Computed values

In2GeTe in I-42d / GGA-PBEsol / shear modulus (Hill average) 19.04 GPa / Young's modulus (Hill average) 49.59 GPa / elastic constant C11 57.84 GPa / elastic constant C12 34.21 GPa / elastic constant C13 33.01 GPa / elastic constant C33 60.13 GPa
TaMo7 in Im-3m / MACE-MPA-0 (machine-learned potential) / shear modulus (Hill average) 108.6 GPa / Young's modulus (Hill average) 291.1 GPa / elastic constant C11 519.2 GPa / elastic constant C12 195.8 GPa / elastic constant C44 82.79 GPa / Poisson's ratio (Hill average) 0.340
LaRuCoAs2 in I-4m2 / MACE-MPA-0 (machine-learned potential) / shear modulus (Hill average) 34.49 GPa / Young's modulus (Hill average) 91.88 GPa / elastic constant C11 179.5 GPa / elastic constant C12 76.19 GPa / elastic constant C13 79.62 GPa / elastic constant C33 81.17 GPa
IrWO5 in Amm2 / MACE-MPA-0 (machine-learned potential) / shear modulus (Hill average) 54.46 GPa / Young's modulus (Hill average) 146.7 GPa / Poisson's ratio (Hill average) 0.347 / longitudinal speed of sound in a polycrystal 5.417 km/s / transverse speed of sound in a polycrystal 2.624 km/s / elastic Debye temperature 367.1 K
Ga3AlSb3As in Cm / PET-OMAD-S (machine-learned potential) / shear modulus (Hill average) 29.51 GPa / Young's modulus (Hill average) 74.33 GPa / Poisson's ratio (Hill average) 0.260 / Vickers hardness (empirical estimate) 4.456 GPa / longitudinal speed of sound in a polycrystal 4.192 km/s / transverse speed of sound in a polycrystal 2.389 km/s
CoSiTa in F$\bar{4}$3m / PET-OMat-S (machine-learned potential) / shear modulus (Hill average) 97.11 GPa / Young's modulus (Hill average) 249.4 GPa / elastic constant C11 329.5 GPa / elastic constant C12 123.8 GPa / elastic constant C44 93.46 GPa / Poisson's ratio (Hill average) 0.284
gamma′-Ni$_3$Ti / GGA-PBEsol / shear modulus (Hill average) 107.1 GPa / Young's modulus (Hill average) 275.2 GPa / elastic constant C11 318.4 GPa / elastic constant C12 161.5 GPa / elastic constant C44 131.8 GPa / Poisson's ratio (Hill average) 0.285
GaAl2B2As5 in R3m / GGA-PBEsol / shear modulus (Hill average) 52.15 GPa / Young's modulus (Hill average) 130.2 GPa / elastic constant C11 155.3 GPa / elastic constant C12 45.31 GPa / elastic constant C13 43.61 GPa
AuHfTi$_2$ in P4/mmm / PET-OMat-S (machine-learned potential) / shear modulus (Hill average) 44.91 GPa / Young's modulus (Hill average) 119.4 GPa / elastic constant C11 190.4 GPa / elastic constant C12 69.65 GPa / elastic constant C13 108.5 GPa / elastic constant C33 115.5 GPa
HgNa$_2$S$_3$SeSi in Cm / GGA-PBEsol / shear modulus (Hill average) 12.42 GPa / Young's modulus (Hill average) 33.05 GPa / Poisson's ratio (Hill average) 0.331 / longitudinal speed of sound in a polycrystal 3.473 km/s / transverse speed of sound in a polycrystal 1.747 km/s
CdGeSe$_4$Zn in I$\bar{4}$ / PET-MAD-S 1.6 (machine-learned potential) / shear modulus (Hill average) 18.58 GPa / Young's modulus (Hill average) 47.29 GPa / highest zone-centre vibration of the computed cell 270.0 cm⁻¹ / Poisson's ratio (Hill average) 0.273 / longitudinal speed of sound in a polycrystal 3.428 km/s / transverse speed of sound in a polycrystal 1.917 km/s
Al$_3$AsP$_2$ in Pmn2$_1$ / GFN1-xTB (tight binding) / shear modulus (Hill average) 34.83 GPa / Young's modulus (Hill average) 89.50 GPa / Poisson's ratio (Hill average) 0.285 / Vickers hardness (empirical estimate) 5.259 GPa / longitudinal speed of sound in a polycrystal 6.420 km/s / transverse speed of sound in a polycrystal 3.521 km/s
CdLiSb in P6$_3$mc / GGA-PBEsol / shear modulus (Hill average) 16.31 GPa / Young's modulus (Hill average) 43.31 GPa / elastic constant C11 70.67 GPa / elastic constant C12 45.06 GPa / elastic constant C13 19.36 GPa / elastic constant C33 71.48 GPa
GeMoTi in Pmmn / PET-OMAD-S (machine-learned potential) / shear modulus (Hill average) 69.37 GPa / Young's modulus (Hill average) 182.6 GPa / Poisson's ratio (Hill average) 0.316 / longitudinal speed of sound in a polycrystal 5.795 km/s / transverse speed of sound in a polycrystal 3.003 km/s / elastic Debye temperature 400.7 K
CGe$_4$SiSn$_2$ in Cm / PET-MAD-S 1.6 (machine-learned potential) / shear modulus (Hill average) 40.78 GPa / Young's modulus (Hill average) 103.7 GPa / highest zone-centre vibration of the computed cell 566.0 cm⁻¹ / energy of mixing from Sn2Si5C and Sn2Ge5C in the Cmm2 structure -18.33 meV/atom / Poisson's ratio (Hill average) 0.272 / Vickers hardness (empirical estimate) 6.158 GPa
Al2B2SbAs3 in Cm / MACE-MPA-0 (machine-learned potential) / shear modulus (Hill average) 32.11 GPa / Young's modulus (Hill average) 84.51 GPa / Poisson's ratio (Hill average) 0.316 / Vickers hardness (empirical estimate) 4.848 GPa / longitudinal speed of sound in a polycrystal 5.181 km/s / transverse speed of sound in a polycrystal 2.687 km/s
SbAs3S2Se4 in Cm / PET-OMat-S+D3(BJ) (machine-learned potential) / shear modulus (Hill average) 20.19 GPa / Young's modulus (Hill average) 50.32 GPa / highest zone-centre vibration of the computed cell 258.8 cm⁻¹ / Poisson's ratio (Hill average) 0.246
Cd$_4$CsP$_3$ in P4/mmm / PET-OMat-S (machine-learned potential) / shear modulus (Hill average) 14.48 GPa / Young's modulus (Hill average) 36.83 GPa / elastic constant C11 69.39 GPa / elastic constant C12 13.94 GPa / elastic constant C13 10.96 GPa / elastic constant C33 40.08 GPa
Al$_4$AsNPSb in I$\bar{4}$ / PET-OMat-S (machine-learned potential) / shear modulus (Hill average) 44.67 GPa / Young's modulus (Hill average) 113.8 GPa / elastic constant C11 126.2 GPa / elastic constant C12 64.76 GPa / elastic constant C13 63.98 GPa / elastic constant C33 117.5 GPa
AlB$_2$InP$_4$ in Pmm2 / GGA-PBEsol / shear modulus (Hill average) 64.41 GPa / Young's modulus (Hill average) 161.2 GPa / Poisson's ratio (Hill average) 0.251 / Vickers hardness (empirical estimate) 9.726 GPa / longitudinal speed of sound in a polycrystal 7.343 km/s
CNbRuV in P$\bar{6}$m2 / PET-OMAD-S (machine-learned potential) / shear modulus (Hill average) 83.19 GPa / Young's modulus (Hill average) 224.7 GPa / elastic constant C11 408.8 GPa / elastic constant C12 157.0 GPa / elastic constant C13 169.4 GPa / elastic constant C33 442.9 GPa
AlCuTa$_2$ in I4/mmm / PET-OMAD-S (machine-learned potential) / shear modulus (Hill average) 70.91 GPa / Young's modulus (Hill average) 185.9 GPa / elastic constant C11 212.5 GPa / elastic constant C12 173.6 GPa / elastic constant C13 118.4 GPa / elastic constant C33 234.8 GPa
NbW$_3$ in Fm$\bar{3}$m / PET-OMAD-S (machine-learned potential) / shear modulus (Hill average) 98.28 GPa / Young's modulus (Hill average) 261.6 GPa / elastic constant C11 392.5 GPa / elastic constant C12 190.0 GPa / elastic constant C44 96.36 GPa / Poisson's ratio (Hill average) 0.331
AlGa$_4$N$_3$PSb in Cm / PET-MAD-S 1.6 (machine-learned potential) / shear modulus (Hill average) 60.91 GPa / Young's modulus (Hill average) 155.2 GPa / highest zone-centre vibration of the computed cell 633.1 cm⁻¹ / Poisson's ratio (Hill average) 0.274 / longitudinal speed of sound in a polycrystal 6.008 km/s / transverse speed of sound in a polycrystal 3.354 km/s